Computed values

| crystal | symmetry | case | theory | result |
|---|---|---|---|---|
| AgNi₂PdSn₂ | Cmmm | biaxially strained by +2.4% in the (100) plane | HSE12s | density of states within about 0.2 eV of the Fermi level 0.408 states/eV per atom; energy relative to the unstrained cell 5.078 meV/atom; mean in-plane stress, positive in tension 1.343 GPa |
| L12 Co₃Ta | - | biaxially strained by +2.4% in the (111) plane | LAK | density of states within about 0.2 eV of the Fermi level 0.667 states/eV per atom; mean Fermi velocity 2.755 10⁵ m/s; energy relative to the unstrained cell 22.59 meV/atom; mean in-plane stress, positive in tension 11.77 GPa |
| Ir₃MoRu₃Ti | P4mm | in the TiMoRu₃Ni₃ lattice | WC | density of states within about 0.2 eV of the Fermi level 0.711 states/eV per atom |
| AgCaInY | F-43m | - | LDA | density of states within about 0.2 eV of the Fermi level 0.580 states/eV per atom; mean Fermi velocity 5.087 10⁵ m/s |
| Ga2Se2Te | R-3m | -0.5% biaxial strain in the (0001) plane | r2SCAN+rVV10 | density of states within about 0.2 eV of the Fermi level 0.250 states/eV per atom; energy relative to the unstrained cell 0.508 meV/atom; mean in-plane stress, positive in tension -0.740 GPa |
| Fe₅Pt | Cmmm | - | PBEsol | density of states within about 0.2 eV of the Fermi level 0.696 states/eV per atom; spin polarisation near the Fermi level -32.69 %; largest spin moment on one atom 2.689 μB |
| CrIrRu₅Ti | Amm2 | at 4 GPa | WC | density of states within about 0.2 eV of the Fermi level 1.024 states/eV per atom |
| CdNiSi₂Y | I-4m2 | in the YNiZnSi₂ lattice | LAK | density of states within about 0.2 eV of the Fermi level 0.214 states/eV per atom |